First-principles data

With DFT-HSE06, we obtain for O6 Sr1 Te1 Zr1 [P312] a computed Eg of 4.65 eV.